Q: What does r2SCAN+rVV10 give for a 6-atom Bi cluster on bare β-Mo2N(001) (unreacted with the surface) (remark: this method missed its lab check; a larger cell may hold a lower, longer shape; the slab's magnetism may be an artefact)?
A: The energy of the heaped or upright form less the flat-lying form is 2.02 eV.

Q: What does RPBE//rev-vdW-DF2 give for the bond-breaking step Mo(CH₂CHCH₂)₄* → Mo(CH₂CHCH₂)₃(CH₂CHCH)* + hydrogen adatom on molybdenum (110) with a preadsorbed NH density of 9.1 nm⁻² (in-plane cell area 1.75 nm²) (remark: the layer has a lower arrangement that the search missed; the layer rearranges into a higher form than its reference, and a lower one may exist; a lower path may have been missed; any barrier to entering the layer is left out)?
A: The energy of the transition state relative to the gas-phase reactant is 2.25 eV.

Task: estimate the r2SCAN molecular dynamics result for one impact of a neutral 15 eV Ar atom on surface-chlorinated monoclinic HfO₂(1̄11), Cl coverage 2.3 terminal + 6.9 bridging per nm² (incident along the normal, aimed at a point 0.1 Å from the highest Hf atom, on a line that passes 0.10 Å from Hf at the top and 1.27 Å from O 1.5 Å below the top, slab at 0 K, depths below the host's highest atom, negative above it) (remark: one trajectory, not a mean).
Answer: gain in potential energy (at 161.4 fs) 5.47 eV and gain in potential energy (at 203.4 fs) 6.01 eV

Q: What does PBEsol on r2SCAN geometries give for a recoiling Ga atom in cubic GaSb (No. 216) (6.91 eV PKA bonded to 4 Sb, 144-atom supercell, 0 K, recoil along [0.34 0.92 -1], 49° from the direction to a bonded neighbor, impact parameter 1.1 Å relative to the Ga atom 4.2 Å ahead, single trajectory) (remark: not checked against measurements)?
A: The potential energy over the perfect crystal's (at the trajectory's highest frame) is 5.21 eV.

Q: What does r2SCAN+rVV10 give for 4H-SiC(0001), with one H on each top Si atom, after replacing 3.1 H per nm² by Br (0.98 nm² cell) (remark: on the hexagonally stacked one of this polytype's two terraces; this method missed its lab check on level shifts)?
A: The shift of the vacuum level from the unmodified surface (against the potential deep in the slab) is 0.36 eV.

Task: estimate the r2SCAN+rVV10 result for the band of the torsion of OH bonded to Ga (one mode per cell) at the reacting site before the step O-H* + O-AlMe2* → (O)2AlMe* + CH4 (earlier: AlMe3 monomer binds at O-H and loses Me as CH4) on amorphous InGaZnO4 with 6.9 OH per nm² (1.2 nm² cell) (remark: such values missed their lab check in r2SCAN+rVV10; one small patch, and a learned potential made the glass; noisy force constants).
Answer: harmonic wavenumber 398 cm-1 and harmonic wavenumber with D in place of H 291 cm-1

Q: What does PBEsol ΔSCF on r2SCAN geometries give for an O atom (bonded to 3 Zr at 2.14 to 2.18 Å; 2.4 Å from the defect's centre; 3.9 Å into the amorphous ZrO2 from the electrode's outer plane) at an O vacancy (1.9 Å into the amorphous ZrO2 from the electrode's outer plane) in a stack of TiN(001)/a-ZrO₂/TiN(001) stack with 5.2 extra O atoms per nm² (remark: atoms' shifts narrowly missed their lab check; one small model of the interface; a lower structure may be missing; the shift's zero is unsure by a few tenths of an eV)?
A: The core-level O 1s binding-energy shift (relative to the mean line 3 to 5.5 Å from the metal in the amorphous ZrO2 without the defect) is 0.00 eV, the initial-state part of the O 1s shift (relative to the mean line 3 to 5.5 Å from the metal in the amorphous ZrO2 without the defect) is 0.12 eV and the final-state (screening) part of the O 1s shift (relative to the mean line 3 to 5.5 Å from the metal in the amorphous ZrO2 without the defect) is -0.12 eV.

Task: estimate the r2SCAN ΔSCF on r2SCAN+rVV10 geometries result for a surface W atom (bonded to O and 10 W, and to O and Mo of the adsorbate; 1.2 Å below the adsorbate-free surface's top heavy atom) beside reacted MoO2Cl2 (split into ClMoO2 (on W) and Cl (on W)) on (110) surface of tungsten with a 2×1 superstructure of oxygen in threefold hollows at half-monolayer coverage (surface concentration Γ = 0.88 nm⁻²) (remark: its lab check passed, but had no case like this; other products may be lower).
Answer: core-level W 4f7/2 binding energy (from the Fermi level, calibrated to one measured line) 31.49 eV, core-level W 4f7/2 binding-energy shift (relative to the substrate's own line) 0.10 eV, initial-state part of the W 4f7/2 shift (relative to the substrate's own line) 0.09 eV and final-state (screening) part of the W 4f7/2 shift (relative to the substrate's own line) 0.01 eV

Task: estimate the DFT-r2SCAN result for the 36 Zn atoms in amorphous In-Ga-Zn-O (In:Ga:Zn = 5:1:6) (defect-free quenched configuration #6) (remark: such values missed their lab check; a learned potential made the glass).
Answer: mean size of the quadrupole coupling C_Q of ⁶⁷Zn (over all) 21.1 MHz, mean size of the quadrupole coupling C_Q of ⁶⁷Zn (over the 31 bonded to 4 O) 21.7 MHz and mean size of the quadrupole coupling C_Q of ⁶⁷Zn (over the 5 bonded to 5 O) 17.4 MHz

Q: What does DFT-PBEsol give for adsorbed atomic B on the (111) surface of cubic Cu (No. 225) (unreconstructed, with the B step (close-packed, with a triangular microfacet), on the vicinal (332) surface with terraces 11.7 Å wide, one B per 7.6 Å of step) (remark: the same calculation in r2SCAN+rVV10 missed its lab check)?
A: The binding energy to the step (from its best terrace site to its best step site, positive if it gathers at steps) is 0.91 eV, the change in the step energy per length (on moving the B from the terrace to the step) is -120 meV/Å, the log10 of the ratio of its best step site's occupancy to its best terrace site's (dilute Boltzmann estimate at 25 °C) is 15.3, the log10 of the ratio of its best step site's occupancy to its best terrace site's (dilute Boltzmann estimate at 200 °C) is 9.6 and the log10 of the ratio of its best step site's occupancy to its best terrace site's (dilute Boltzmann estimate at 400 °C) is 6.8.

Q: What does rev-vdW-DF2 give for CH2CCH adsorbed on Rh(100) (remark: this method missed its lab check)?
A: The formation energy (against CH4(g) and H2(g)) is 2.08 eV.

Q: What does r2SCAN+rVV10 give for O-deficient, N-doped monoclinic Hf₀.₅Zr₀.₅O₂ (P21/c), 3.12% of anion sites holding N and 1.56% of O sites empty for charge neutrality (Hf₁₆Zr₁₆O₆₁N₂ SQS supercell, one configuration, matched to the polar phase's (111) plane at -2% biaxial strain, own lowest-energy orientation) (remark: the monoclinic phase is strongly distorted)?
A: The volume per cation site is 34.55 Å³ and the mean in-plane stress (positive if tensile) is -2.4 GPa.

Task: estimate the r2SCAN molecular dynamics result for the recoil ejection of SiBr from the surface of Br-modified (100) Si (2×1 reconstruction, starting termination of one H per dimer atom, 5.1 Br-for-H substitutions per nm²) (single 17.54 eV recoil event, entire SiBr fragment knocked perpendicularly away from the surface, initially held by 3 Si–Si bonds with its Si atom 2.08 Å lower than the highest atom, lateral cell area 1.18 nm², 0 K).
Answer: kinetic energy of the SiBr along the normal (at 9.35 fs) 16.58 eV, kinetic energy of the SiBr along the normal (at 19.14 fs) 14.44 eV, kinetic energy of the SiBr along the normal (at 29.24 fs) 12.18 eV, kinetic energy of the SiBr along the normal (at 39.75 fs) 10.93 eV, kinetic energy of the SiBr along the normal (at 52.6 fs) 9.90 eV and kinetic energy of the SiBr along the normal (at 64.23 fs) 9.09 eV

Q: What does rev-vdW-DF2 give for gaseous C16H48SeSi8 (SMILES C[Si](C)(C)[Si]1([Si](C)(C)C)[Se][Si]([Si](C)(C)C)([Si](C)(C)C)[Si](C)(C)[Si]1(C)C) (from the crystal with space group P2/c, 2 formula units per primitive cell)?
A: The dipole moment is 1.76 D, the mean Se-Si bond length is 2.349 Å, the mean Si-C bond length is 1.892 Å and the mean Si-Si bond length is 2.359 Å.

Task: estimate the RPBE//rev-vdW-DF2 result for the reaction Ir(Me-amd)(CO)2* → Ir(CH3NC(CH3)NCH2)(CO)2* + H* on Ir(111) precovered with 23.0 B per nm² (1.61 nm² cell, Me-amd: N,N'-dimethylacetamidinate) (remark: the surface itself rearranges; the layer rearranges into a lower form than its reference; the search may have missed a lower arrangement of the layer).
Answer: energy of the transition state relative to the gas-phase reactant 0.29 eV

Q: What does DFT-r2SCAN give for a Ga atom (bonded to 4 O; 3.54 Å from the defect) at an O vacancy holding two H (charge +2; as one H on metal and a hydroxyl; the missing O was bonded to 4 In; nearest metals In at 2.1 Å, In at 2.3 Å, In at 2.3 Å, In at 2.6 Å and Ga at 3.5 Å) in amorphous In-Ga-Zn oxide (In:Ga:Zn = 3:1:2) (remark: not checked against measurements; a learned potential made the glass; without the cell's charged background, about 0.2 eV higher per unit of positive charge; with the core hole its sign may differ)?
A: The initial-state Ga 1s binding-energy shift (relative to its element's mean in the defect-free film) is 0.50 eV and the initial-state Ga 1s binding-energy shift (relative to the same atom without the defect) is 0.19 eV.

Q: What does HSE06 ΔSCF on r2SCAN+rVV10 geometries give for a C atom (in a molecule with no bond to the surface; bonded to 3 H and N; C-N 1.46 Å) of intact adsorbed Sn(NMe2)4 on trimethylsilylated α-cristobalite SiO₂(101) (2.4 OSiMe3/nm², 2.4 OH/nm²) (surface concentration Γ = 0.61 nm⁻²) (remark: not checked against measurements; one of several forms of this termination; at best metastable, as a reacted form is lower)?
A: The core-level C 1s binding-energy shift (relative to C bonded to 3 H and N in gaseous Sn(NMe2)4) is -1.22 eV.

Q: What does binary-encounter-Bethe (BEB) theory on G0W0 levels//ωB97X-D3(BJ) give for gaseous SeS (name: selenium monosulfide) (remark: not checked against measurements)?
A: The electron energy at the peak of the ionization cross section is 58 eV.

Task: estimate the DFT-PBEsol result for an ordered alloy with Ta on 1 of 8 Ti sites in TiN (No. 225) (neutral Ti7TaN8 cell of symmetry Fm-3m, in tension along [100], other stresses relaxed) (remark: not checked against measurements; earlier instabilities weren't tested; the pure host has one before its peak; too small to tell from the k-mesh's error).
Answer: change in the ideal tensile strength from the pure host's -0.8 %

Q: What does r2SCAN + transition-state theory with a kT/h prefactor give for a Si DB backed by three O atoms near the Si₀.₅Ge₀.₅(001)/SiO₂ interface, Si₀.₅Ge₀.₅ strained to Si (3.6 Å into the amorphous SiO2 from interface 2, total charge 0, reaction: Si-H + HF → Si-F + H2) (remark: one path at one site in one model; the reactants have a lower arrangement; not checked against measurements)?
A: The log10 of the zero-point-corrected forward rate per second (at 125 °C) is 0.0 and the log10 of the zero-point-corrected forward rate per second (at 400 °C) is 5.5.

Task: estimate the DFT-r2SCAN result for bulk InP (F-43m) in which 3.12% of the indium sites are occupied by hafnium (impurity density 6.1×10²⁰ cm⁻³) (neutral dopants in a periodic supercell, undoped r2SCAN+rVV10 lattice parameters) (remark: not checked against measurements).
Answer: mean linear lattice strain if the cell were freed 0.038 %, linear lattice strain per dopant density 0.62 Å³ and calculated change in the band gap from the dopants' lattice strain alone -0.007 eV

Task: estimate the B2GP-PLYP-D3(BJ)//ωB97X-D3(BJ) result for the gas-phase dissociative electron attachment e⁻ + Ti(C5Me5)H3 → TiH3⁻ + C5Me5 (remark: not checked against measurements).
Answer: thermochemical threshold energy at 0 K 3.18 eV

Task: estimate the DD-PBE0 on HSE06 geometries result for a pair made of Al incorporated on the Zr sublattice and Al incorporated on the Zr sublattice in monoclinic ZrO₂ (charge -1, spin 1/2, about C1 symmetry, nucleus: Zr with 7 O at 2.09 to 2.25 Å, 4.0 Å from the atom with the most spin) (remark: this charge is never the stable one; the isotropic part is numerically unsure by about 3 MHz; the isotropic part lacks core polarization).
Answer: isotropic ⁹¹Zr hyperfine coupling a -0.41 MHz

Task: estimate the HSE06 on r2SCAN geometries result for an O atom (bonded to 4 In; 2.66 Å from the defect) at an O vacancy holding one H (charge -1; as H on metal; the missing O was bonded to 1 In, 1 Ga and 1 Zn; nearest metals Zn at 1.7 Å, Ga at 1.7 Å, In at 2.3 Å, In at 2.8 Å and Zn at 3.2 Å) in amorphous In-Ga-Zn oxide (In:Ga:Zn = 2:1:3) (remark: such values missed their lab check; a learned potential made the glass; it may ionize in a larger cell; metals trap two of the electrons, and in HSE06 such forms are almost never as stable as charge +1).
Answer: quadrupole coupling C_Q of ¹⁷O -2.65 MHz